First-principles data

Formula  System  Theory  Remark  Result
ZnO  Zn-site Au (AuZn), charge +2, spin 1/2, about Cs symmetry, nucleus: O with 1 Au at 2.03 Å and 3 Zn at 2.04 to 2.10 Å, 3.13 Å from the atom with the most spin  r2SCAN on HSE06 geometries  in a test radical the isotropic part was over 25% off the all-electron value  ¹⁷O Fermi contact term -2.96 MHz; ¹⁷O dipolar hyperfine coupling T (A∥ = a_iso + 2T) -3.34 MHz
amorphous mixed oxide of indium, gallium and zinc in the atomic proportions 1:3:2  O atom (bonded to 1 In and 2 Ga; 3.24 Å from the defect) at an O vacancy (charge 0; the missing O was bonded to 2 In and 1 Ga; nearest metals In at 1.6 Å, Ga at 1.9 Å, In at 2.0 Å, Ga at 3.2 Å and Ga at 3.2 Å)  HSE06 on r2SCAN geometries  such values missed their lab check; a learned potential made the glass  ¹⁷O quadrupole coupling C_Q (eQV_zz/h) 5.65 MHz
AlN  H interstitial (H_{i})  r2SCAN with HSE06 band edges  -  most positive stable charge 1 e; q_min (lowest stable charge state) -1 e
breakdown of adsorbed Al(CH3CH(CH2)CH3)2F into surface-bound Al(CH3CH(CH2)CH3)F and CH3CH(CH2)CH3 fragments on the aluminum-terminated (110) face of Al3Ti  -  optB88-vdW//rev-vdW-DF2  this method puts whole depositions too far uphill  reaction energy for separately adsorbed reactants and products -0.09 eV